{"compound": "[Ta(NH₂O)(OH)₄(H₂O)](aq)", "system": "distorted pentagonal bipyramidal, singlet, ligand bound by 1 O on N and 1 amine N; ligand, in any protonation state: hydroxylamine", "method": "B3LYP-D4/C-PCM with no outer waters", "maximum harmonic vibrational wavenumber [cm^-1]": 3837}
{"compound": "[Hf(NO₃)(OH)(H₂O)₅]2+ in water", "system": "dodecahedral, singlet, ligand bound by 2 O; ligand, in any protonation state: nitrate", "method": "B3LYP-D4/C-PCM with no outer waters", "maximum harmonic vibrational wavenumber [cm^-1]": 3830}
{"compound": "C₇H₆O₂ molecule in water", "system": "singlet, protonated at carboxyl O; ligand, in any protonation state: benzoate", "method": "B3LYP-D4/C-PCM with no outer waters", "maximum harmonic vibrational wavenumber [cm^-1]": 3710}
{"compound": "aqueous [Fe(OH)3(H2O)3]", "system": "distorted octahedral, sextet", "method": "B3LYP-D4/C-PCM with no outer waters", "maximum harmonic vibrational wavenumber [cm^-1]": 3831}
{"compound": "aqueous [Ti(OH)3(H2O)3]", "system": "octahedral, doublet", "method": "B3LYP-D4/C-PCM with no outer waters", "maximum harmonic vibrational wavenumber [cm^-1]": 3839}
{"compound": "[Cu(H₃SiO₄)(OH)(H₂O)₃](aq)", "system": "square pyramidal, doublet, ligand bound by 1 O, protonated at O ×3; ligand, in any protonation state: silicate", "method": "B3LYP-D4/C-PCM with no outer waters", "maximum harmonic vibrational wavenumber [cm^-1]": 3816}
{"compound": "aqueous [PtCl2(OH)2(H2O)2]", "system": "octahedral, singlet", "method": "B3LYP-D4/C-PCM with no outer waters", "maximum harmonic vibrational wavenumber [cm^-1]": 3750}
{"compound": "[Si(C₂H₃O₂)(OH)₃](aq)", "system": "tetrahedral, singlet, ligand bound by 1 carboxyl O; ligand, in any protonation state: acetate", "method": "B3LYP-D4/C-PCM with no outer waters", "maximum harmonic vibrational wavenumber [cm^-1]": 3813}
{"compound": "[Ga(OH)₃(H₂O)₂](aq)", "system": "five-coordinate TBP, S = 0", "method": "B3LYP-D4/C-PCM with no outer waters", "maximum harmonic vibrational wavenumber [cm^-1]": 3821}
{"compound": "aqueous [ZnCl2(H2O)2]", "system": "tetrahedral, singlet", "method": "B3LYP-D4/C-PCM with no outer waters", "maximum harmonic vibrational wavenumber [cm^-1]": 3809}
{"compound": "[Mg(NH₂OH)(H₂O)₅]2+ in water", "system": "octahedral, singlet, ligand bound by 1 O on N, protonated at amine N; ligand, in any protonation state: hydroxylamine", "method": "B3LYP-D4/C-PCM with no outer waters", "maximum harmonic vibrational wavenumber [cm^-1]": 3840}
{"compound": "[Ti(NH₃)(OH)₄](aq)", "system": "five-coordinate TBP, S = 0", "method": "B3LYP-D4/C-PCM with no outer waters", "maximum harmonic vibrational wavenumber [cm^-1]": 3812}